Within revPBE, hexagonal BiGa$_{2}$Cl in P$\bar{6}$m2, No. 187 is found to have a density of electronic states g(E) within roughly 0.2 eV on either side of the Fermi level of 0.269 states/eV per atom.

Within r2SCAN, cubic titanium in Fm$\bar{3}$m, No. 225 is found to have a density of electronic states g(E) within roughly 0.2 eV on either side of the Fermi level of 1.566 states/eV per atom and a Fermi velocity averaged over the Fermi surface of 3.501 10⁵ m/s.

Within r2SCAN, rhombohedral HgRh$_{2}$Cd$_{4}$Si in R3m, No. 160 is found to have a density of electronic states g(E) within roughly 0.2 eV on either side of the Fermi level of 0.358 states/eV per atom.

Within PBE, hexagonal TiAgCo$_{2}$ in P$\bar{6}$m2, No. 187 (remark: doubtful) is found to have a density of electronic states g(E) within roughly 0.2 eV on either side of the Fermi level of 0.841 states/eV per atom.

Within PW91, MgTiH3 in Cmcm is found to have a density of electronic states g(E) within roughly 0.2 eV on either side of the Fermi level of 0.334 states/eV per atom.

Within WC, tetragonal CoCrLi$_{2}$P$_{2}$ in P$\bar{4}$m2, No. 115 is found to have a density of electronic states g(E) within roughly 0.2 eV on either side of the Fermi level of 0.318 states/eV per atom, a degree of spin polarisation around E$_{F}$ of -19.72 % and a highest spin moment of any atom of 1.615 μ_B.

rhombohedral ZrAlN$_{2}$ in R$\bar{3}$m, No. 166 (using the AlMoN$_{2}$ cell parameters) was studied in PBE, where its density of electronic states g(E) within roughly 0.2 eV on either side of the Fermi level equals 0.235 states/eV per atom and its Fermi velocity averaged over the Fermi surface equals 7.135 10⁵ m/s.

In2B3N3As2 in R3m was studied in LDA (remark: doubtful), where its density of electronic states g(E) within roughly 0.2 eV on either side of the Fermi level equals 0.164 states/eV per atom.

Within SCAN, orthorhombic sodium antimonide in Pmm2, No. 25 (remark: doubtful) is found to have a density of electronic states g(E) within roughly 0.2 eV on either side of the Fermi level of 0.217 states/eV per atom and a Fermi velocity averaged over the Fermi surface of 7.049 10⁵ m/s.

Within WC, Fe2CoNi in P4/mmm is found to have a density of electronic states g(E) within roughly 0.2 eV on either side of the Fermi level of 1.176 states/eV per atom, a Fermi velocity averaged over the Fermi surface of 2.393 10⁵ m/s, a degree of spin polarisation around E$_{F}$ of -74.87 % and a highest spin moment of any atom of 2.655 μ_B.

Within LDA, rhombohedral ordered CdS$_{0.75}$Te$_{0.25}$ in R$\bar{3}$m, No. 166 is found to have a density of electronic states g(E) within roughly 0.2 eV on either side of the Fermi level of 0.167 states/eV per atom.

ScH2Cl in P6/mmm was studied in LDA, where its density of electronic states g(E) within roughly 0.2 eV on either side of the Fermi level equals 0.098 states/eV per atom.